DFT results

According to r2SCAN+rVV10, a lone In adatom on the bare (001) facet of tetragonal W<sub>2</sub>N (isotypic with β-Mo<sub>2</sub>N) (remark: this method missed its lab check on metal adatoms; the slab's magnetism may be an artefact; the surface is metastable, as it has a lower form) has an adsorption energy from the free atom (negative if bound) of -3.508 eV.